First-principles data

compound	system	functional	remark	energy of the transition state relative to the gas-phase reactant [eV]
reaction IrCp(CO)2* → IrCp(CO)* + CO* on Ir(111) precovered with 5.6 CO per nm²	supercell area of 1.61 nm²	r²SCAN+rVV10//rev-vdW-DF2	the same calculation in rev-vdW-DF2 missed its lab check on clean surfaces' barriers	-2.87